Formula	Case	Theory	Remark	Oxygen K-edge photoabsorption onset (defined by σ reaching 0.25 Mb) [eV]	Normalized first moment of the O K-edge XAS spectrum over 528–548 eV [eV]	Location of the 1st of 4 maxima in the O K-edge absorption cross-section [eV]	Absorption peak position E_peak at the O K edge (peak 2 of 4) [eV]	O K-edge absorption peak energy (3rd of 4 peaks) [eV]	O K-edge XAS peak position (4th of 4 peaks) [eV]
amorphous InGaZnO4 of low density (5.53 g/cm³)	O atom (neighbours Ga at 1.87 Å (which has 4 O), In at 2.02 Å (5 O), In at 2.14 Å (5 O)), defect-free, quenched sample 5, rearranged to a lower form, 1 eV broadening, energy scale calibrated to ZnO's measured peak	r2SCAN with half a core hole	such values missed their lab check; a learned potential made the glass	531.65	538.75	533.3	535.1	537.3	544.5